crystal, symmetry, case, functional, density of states N(E) averaged over approximately E_F ± 0.2 eV [states/eV per atom], spin polarisation of the electronic states near the Fermi level [%], largest local spin magnetic moment μ_spin [μB]
SrCo2Sb2, I4/mmm, "(101) surface, 12.0 Å film", HSE06, 0.183, 25.75, 1.950